Calculated properties

wurtzite aluminum nitride in P6<sub>3</sub>mc, N vacancy paired with Zr at the Al position, charge -1, spin 1/2, about Cs symmetry, nucleus: Zr with 4 N at 2.12 to 2.86 Å, part of the defect and with the most spin; PBEsol on HSE06 geometries (remark: hardly checked against measurements for such a metal; the orbital term is left out, and may be large; the isotropic part lacks core polarization); Zr-91 spin-dipolar hyperfine constant A<sub>dip</sub> (A∥ = A<sub>iso</sub> + 2A_dip) -29.5 MHz
lone Sb adatom at a step of Ta(110) whose edge runs along a close-packed row; transition-state theory on r2SCAN+rVV10 with PBEsol's prefactor (remark: this method missed its lab check on barriers; the program warned about an electronic state; the slab's magnetism may be an artefact); terrace hopping rate per path at 25 °C 540000 s⁻¹; terrace hopping rate per path at 100 °C 1.1e+07 s⁻¹; terrace hopping rate per path at 250 °C 3.4e+08 s⁻¹; terrace hopping rate per path at 400 °C 2.3e+09 s⁻¹
bare Ru(0001), band of the C-H stretch of CH3 bonded to C (the higher in wavenumber of 2 such; 2 modes per cell) at the reacting site after the step SiH3(NiPr2) → SiH3* + NiPr2*, 1.0 nm² cell; rev-vdW-DF2 (remark: the product may have lower forms); mean length of the bonds involved in the stretch 1.103 angstrom
Rh in Fm-3m, Ti-C pair (Ti on Rh's site and interstitial C), 108-site supercell, 3.36 Å apart, sharing 3 host neighbours, C beside 6 Rh; PBEsol on rescaled r2SCAN geometries (remark: not checked against measurements); E<sub>bind</sub> (> 0 attractive, < 0 repulsive) 0.103 eV
In-Ga-Zn oxide (amorphous, 4:2:3 metal atomic ratio), nearest metal to an H on metal at an O vacancy holding one H (charge -1; with two electrons trapped on metals); r2SCAN ΔSCF (remark: not checked against measurements; a learned potential made the glass; most sites may ionize in a larger cell; most sites are probably less stable than at charge +1); 1-standard-deviation spread of the Zn 2p XPS chemical shift over the 8 sites at which that atom is zinc 0.18 eV
an extra V atom in amorphous Ru72B28, relaxed from the largest voids, mean over sites; RPBE on r2SCAN geometries (remark: not checked against measurements; a learned potential made the glass); insertion energy relative to bulk V -0.50 eV; solution energy at the saddle point of the lowest-barrier hop, relative to bulk V 1.07 eV
β-Ga2O3 in C2/m, Ca on Ga's site next to a vacancy of Ga, on the Ga site with 4 O neighbours at a mean 1.84 Å and the Ga site with 6 O neighbours at a mean 2.00 Å, net spin 1 μB at charge -1 and 0 μB at charge -2; DD-r2SCAN (remark: one charge is never the lowest (negative U); the carrier changes its orbital on the way; the host also self-traps holes; from an extrapolated curve; such barriers missed their lab check, and real ones can be far lower); E<sub>b</sub>,p (classical, CC diagram, q = -2 before capture) 0.27 eV
an SnS-type monolayer of SiGeSeTe (Si and Te above, Ge and Se below), relaxed from a polar start; r2SCAN+rVV10 (remark: not checked against measurements; another form is lower than the polar one); min. Ge-Se bond length (Ge CN 5) 2.61 angstrom; longest Ge-Se distance for 5-coordinate Ge 3.33 angstrom; Ge–Te bond length for Ge in 5-fold coordination 2.73 angstrom; Si–Se bond length for Si in 5-fold coordination 2.40 angstrom; min. Si-Te bond length (Si CN 5) 2.71 angstrom; longest Si-Te distance for 5-coordinate Si 3.23 angstrom
dimolybdenum nitride (Mo<sub>2</sub>N) in I4<sub>1</sub>/amd, unsupported 1.19-nm-thick nanosheet with (001) faces, made, 18-atomic-layer-thick film; r2SCAN meta-GGA; optimized spacing between atomic layers 1 and 2 counted from the top surface (negative since the layers have crossed) -0.298 angstrom; geometry-optimised interlayer separation (layers 2 and 3 from the top) 0.392 angstrom; geometry-optimised interlayer separation (layers 3 and 4 from the top) 1.618 angstrom
iridium oxide (IrO<sub>2</sub>) in P4<sub>2</sub>/mnm, interstitial Zn atom; r2SCAN meta-GGA (remark: not checked against measurements); heat of solution of Zn from bulk zinc 1.81 eV
SiO<sub>2</sub>(101) (α-cristobalite) with 2.4 trimethylsiloxy groups and 2.4 OH per nm², reaction O-H* + ZnEt2 → O-ZnEt* + C2H6 (first ligand exchange), simulation cell of area 1.63 nm²; HSE06-D3(BJ)//r2SCAN+rVV10 with a CCSD(T) cluster correction (remark: r2SCAN+rVV10 missed its lab check on barriers); E<sub>a</sub> (from the adsorbed state) 0.98 eV; ΔE<sub>TS</sub> (vs. separated reactants) 0.24 eV; reverse barrier height measured from the adsorbed product state 1.94 eV; effective barrier with desorption included (largest climb from any state to a later one along the reaction path) 0.98 eV
otherwise H-covered Si(001)-2×1 with unrebonded SB steps, reaction Si3H8(g) → SiH(SiH3)2* + H* (dissociative adsorption) at two neighbouring atoms of a step's edge (bare Si and bare Si), 4.73 nm² cell; rev-vdW-DF2//r2SCAN+rVV10 (remark: not checked against measurements); overall reaction energy, from the separated reactants to the product -2.49 eV
nickel (Ni) in Fm-3m, unsupported 2.2-nm-thick nanosheet with (111) faces, made, 11-atomic-layer-thick film; r2SCAN on rescaled PBEsol geometries (remark: this method missed its lab check on elements' work functions); WF 4.86 eV
zinc blende gallium phosphide in F-43m, interstitial Ar atom, lowest-energy structure on the migration pathway; DFT (PBEsol) (remark: not checked against measurements); triply degenerate eigenvalue of the elastic dipole tensor (q = 0, > 0 for dilatation of the crystal) 14.1 eV
Pt(111) (clean surface), C atom (bonded to 3 H and Si; one of 3 alike) of intact adsorbed SiMe3(NMe2), coverage = 0.94/nm2; r2SCAN+rVV10; smallest bond length d(C–H) 1.09 angstrom; longest C-H bond distance 1.10 angstrom; internuclear distance of the carbon-silicon bond 1.85 angstrom; Δz above the uppermost heavy atom of the adsorbate-free surface 3.3 angstrom
0.5 ML O(3-fold hollow)/W(110)-(2×1), surface O atom (bonded to 3 W, and to Hf of the adsorbate; 0.1 Å above the adsorbate-free surface's top heavy atom; one of 2 alike) beside the adsorbed product of the step Hf(NMe2)4 → Hf(NMe2)3* + NMe2*, coverage = 0.88/nm2; r2SCAN ΔSCF on r2SCAN+rVV10 geometries (remark: its lab check passed, but had no case like this; the product may have lower forms); O 1s core-level binding energy relative to E<sub>F</sub> (calibrated against one experimental peak) 531.09 eV
gas-phase ligand exchange between HfI<sub>4</sub> and SiCl<sub>4</sub> to form HfClI<sub>3</sub> and SiCl<sub>3</sub>I; ωB97M-V//ωB97X-D3(BJ); Eckart tunneling correction factor for the highest transition state at 100 °C 1; Eckart tunneling correction factor for the highest transition state at 200 °C 1; Eckart tunneling correction factor for the highest transition state at 300 °C 1; Eckart tunneling correction factor for the highest transition state at 400 °C 1
amorphous InGaZnO<sub>4</sub>, O atom (bonded to 3 In and 1 Ga; 3.23 Å from the defect) at an O vacancy with one H 2.3 Å away (charge -1; as H on metal; the missing O was bonded to 3 In and 1 Ga; the metals nearest to the vacant site are In at 1.9 Å, In at 1.9 Å, Ga at 2.1 Å, In at 2.6 Å and Ga at 3.6 Å); HSE06 on r2SCAN geometries (remark: such values missed their lab check; a learned potential made the glass; it may ionize in a larger cell; metals trap two of the electrons, and in HSE06 such forms are almost never as stable as charge +1); NQCC C_Q for ¹⁷O 3.67 MHz
lithium fluoride (LiF) in Fm-3m, [111] tensile deformation with full transverse and shear relaxation; r2SCAN meta-GGA (remark: not checked against measurements; approximate; only a few wavevectors were tested); critical true stress σ<sub>c</sub> (elastic instability occurs first) 21.8 GPa; engineering strain at which the crystal first becomes unstable in tension 16.1 %
gas-phase dissociative ionization e⁻ + Nb(tBu)Cl4 → Nb(tBu)Cl3 + Cl⁺ + 2 e⁻; B2GP-PLYP-D3(BJ)//ωB97X-D3(BJ) (remark: not checked against measurements); thermodynamic threshold energy at 0 K 15.92 eV
vacant O site in amorphous In–Ga–Zn oxide (In:Ga:Zn = 3:1:1); HSE06 hybrid DFT (remark: a learned potential made the glass; not checked against measurements); standard deviation over samples of the long-range migration barrier from the deepest site, charge +2 0.29 eV
amorphous indium gallium oxide with an atomic In:Ga ratio of 1:5, H atom (neighbours Ga at 1.57 Å (which has 4 O), In at 2.08 Å (5 O); nearest O at 2.54 and 2.56 Å) at interstitial H (charge -1; as H on metal; nearest metals Ga at 1.6 Å, In at 2.1 Å, Ga at 3.0 Å, Ga at 3.0 Å and Ga at 3.3 Å); r2SCAN meta-GGA (remark: such values missed their lab check, which had only other elements; a learned potential made the glass; usually not the lowest form at this charge); electric quadrupole coupling constant C_Q of the ²H nucleus 0.073 MHz; η<sub>Q</sub> 0.41
zinc blende Si<sub>0.5</sub>Ge<sub>0.5</sub> in F-43m, Cr at the Si position, an ordered alloy, charge -1, spin 3/2, about C3v symmetry, nucleus: Ge with 3 Si at 2.36 to 2.37 Å and 1 Cr at 2.45 Å, 2.45 Å from the atom with the most spin; PBEsol on HSE06 geometries (remark: may be spin-contaminated; the isotropic part lacks core polarization); ⁷³Ge isotropic HF parameter a 15.0 MHz; anisotropic ⁷³Ge hyperfine coupling constant b (A∥ = a + 2b) 0.54 MHz
gas-phase ligand exchange between Ti(CH<sub>3</sub>)Cl<sub>3</sub> and SiH<sub>2</sub>Cl<sub>2</sub> to form TiHCl<sub>3</sub> and SiHCl<sub>2</sub>CH<sub>3</sub>; transition-state theory with Eckart tunneling on ωB97M-V//ωB97X-D3(BJ) (remark: not checked against measurements); log10(k<sub>∞</sub>/k<sub>coll</sub>) at 100 °C -22.7; log10(k<sub>∞</sub>/k<sub>coll</sub>) at 200 °C -19.3; log10(k<sub>∞</sub>/k<sub>coll</sub>) at 300 °C -17.1; log10(k<sub>∞</sub>/k<sub>coll</sub>) at 400 °C -15.6
aqueous-phase reaction of HF plus H<sub>3</sub>PO<sub>4</sub> with the low-k SiCOH model cluster Si(CH<sub>3</sub>)<sub>2</sub>(OH)–OSiH<sub>3</sub> that breaks the Si–O bond, explicit solvation by 3 extra waters, 1 molar etchant in preassociated form, associative channel; ωB97M-V/SMD//B3LYP-D4 (remark: this method missed its lab check); gas-phase electronic energy component of the Gibbs free energy of activation at 25 °C -34.0 kJ mol⁻¹; continuum solvation correction ΔΔG_solv to the free-energy barrier at 25 °C 48.3 kJ mol⁻¹; zero-point correction to the Gibbs free energy barrier at 25 °C 3.7 kJ mol⁻¹; ΔH‡_thermal (25 °C, excl. ZPE) -1.8 kJ mol⁻¹; −TΔS‡ at 25 °C 58.0 kJ mol⁻¹
gaseous Zn(OH)(hfac), name: (hexafluoroacetylacetonato)(hydroxo)zinc; binary-encounter-Bethe (BEB) theory on Hartree-Fock orbitals with an ωB97M-V threshold (remark: this method missed its lab check); total electron ionization (EI) cross-section maximum 18.5 Å²
bilayer of BiTeCl (Te-Bi-Cl from the bottom) sliding from AbC AbC to AbC BcA stacking, stacking sequence read from the bottom up, capital letters denote anions; DFT-LDA (remark: not checked against measurements; the LDA lacks long-range dispersion); interlayer binding energy in AbC AbC stacking 9.51 meV Å⁻²
reaction SiCl<sub>4</sub>* → SiCl<sub>3</sub>* + Cl* on Co/Si-terminated CoSi(100) precovered with 1.9 (Cp) per nm², A = 1.56 nm²; harmonic transition-state theory on r2SCAN+rVV10//rev-vdW-DF2 (remark: the same calculation in rev-vdW-DF2 missed its lab check on clean surfaces' barriers; any barrier to entering the layer is left out; DFT didn't follow the whole path; the slab's lower magnetic state isn't used; may be too fast, as any rise to the separated fragments isn't counted); log10 of the reactive sticking coefficient at 300 °C, neglecting site blocking by the layer -0.7
aqueous cleavage of the Sn-O bond of Sn(OH)3-OIn(OH)2(H2O) (a cluster model of an oxide of In, Ga, Zn or Sn, such as IGZO or ITO) by H2O2 (keeping its O-O bond), 3 additional explicit H₂O, etchant at 1 mol L⁻¹, path starting with binding of the new group at the metal center; r2SCAN-D4/SMD//B3LYP-D4 (remark: this method missed its lab check; the metal has fewer neighbors than in many solids, so may react far more easily than its film; the metal may hold too few waters; ωB97M-V's barriers on metals are below measured ones; forms with a further bridge, which can be much lower, were left out); Gibbs free energy barrier at 25 °C (largest rise from the reactants or any preceding minimum) 51.0 kJ mol⁻¹; log10(k<sub>Eyring</sub>/s⁻¹) per bond at 25 °C with 1 mol/L etchant 3.9
the reaction AlH2(dmap)* → AlH(dmap)* + H* on Al-terminated Ni2Al3(10-11), dmap: 1-dimethylamino-2-propoxide; rev-vdW-DF2; TS Al···H distance (bond cleavage) 2.82 angstrom; modulus of the imaginary harmonic frequency of the transition structure on a rigid slab 347 cm-1; net Bader charge of the adsorbate at the transition state -0.98 e; zero-point energy contribution to the forward activation barrier -0.09 eV
ordered Ga<sub>0.25</sub>Al<sub>0.75</sub>P in P-43m, Zr at the Ga position, ordered alloy, under the most favorable growth conditions for the defect, Δμ_Zr = -2.08 eV and Δμ_Ga = 0 eV relative to the elemental phases; r2SCAN with HSE06 band edges + a polaron self-interaction correction (remark: not checked against measurements); formation energy at the VBM for charge state 0 2.76 eV
Ag diffusion along the Σ5 (210)[001] symmetric tilt grain boundary in fcc Ir; RPBE (remark: the same calculation in r2SCAN missed its lab check); segregation energy from the energetically most favorable site in bulk iridium (negative if exothermic) -1.02 eV